Task: estimate the PBEsol result for the Be₆NiZn (112̄0) surface in R3̄m (9.2 Å slab).
Answer: specific surface energy 1.9 J m-2

Q: What does HISS give for the Sc₄WRu₅ (110) surface in P4/mmm (6.6 Å slab) (remark: doubtful: it includes the strain energy of another functional's geometry)?
A: The specific surface energy is 2.5 J m-2.

Q: What does r2SCAN+SOC give for the InAuCuBi (112̄0) surface in P3m1 (8.7 Å slab) (remark: doubtful: it includes the strain energy of another functional's geometry)?
A: The specific surface energy is 0.7 J m-2.

Task: estimate the LDA result for the ZrS₂ (001) surface in Fd3̄m (12.9 Å slab) (remark: doubtful: it includes the strain energy of another functional's geometry).
Answer: specific surface energy 0.7 J m-2

Q: What does LDA give for the La₂PdAl₆ (101̄0) surface in P3̄m1 (21.0 Å slab) (remark: doubtful: it includes the strain energy of another functional's geometry)?
A: The specific surface energy is 1.1 J m-2.

Q: What does PBEsol give for the (100) surface of YCo2BGe in I4mm (7.4 Å film)?
A: The specific surface energy is 2.2 J m-2.

Q: What does r2SCAN+rVV10 give for the CoGa₂Al₆ (001) surface in Immm (12.4 Å slab)?
A: The specific surface energy is 1.1 J m-2.

Q: What does r2SCAN give for the Na₂AgPO₄ (100) surface in I4̄2m (12.1 Å slab)?
A: The specific surface energy is 0.9 J m-2.

Q: What does r2SCAN give for the Mo₂Cr (0001) surface in P3̄m1 (7.9 Å slab)?
A: The specific surface energy is 3.2 J m-2.

Task: estimate the PET-OMAD-S (machine-learned potential) result for the tetragonal CsAgCl₂ (100) surface (12.4 Å slab).
Answer: specific surface energy 0.2 J m-2

Task: estimate the HSE06 result for the (11-20) surface of LaPtPdIn in R3m (9.2 Å film) (remark: doubtful: it includes the strain energy of another functional's geometry).
Answer: specific surface energy 1.1 J m-2

Task: estimate the LDA result for the Ca₂GaSi (110) surface in Amm2 (8.9 Å slab) (remark: doubtful: it includes the strain energy of another functional's geometry).
Answer: specific surface energy 0.9 J m-2

Q: What does HSE06 give for the (11-20) surface of Co2Ni2InSb in P-6m2 (4.2 Å film) (remark: not the ground state; doubtful: it includes the strain energy of another functional's geometry)?
A: The specific surface energy is 1.0 J m-2.

Q: What does HSE06 give for the Sr₂SnSb₂ (100) surface in P4/mbm (8.2 Å slab) (remark: doubtful: it includes the strain energy of another functional's geometry)?
A: The specific surface energy is 0.5 J m-2.

Task: estimate the r2SCAN result for the SrRh₂Ga₂ (010) surface in Fddd (7.8 Å slab).
Answer: specific surface energy 1.4 J m-2

Task: estimate the PET-OMat-S+D3(BJ) (machine-learned potential) result for the In₂AlP₃ (010) surface in Cm (18.3 Å slab).
Answer: specific surface energy 0.9 J m-2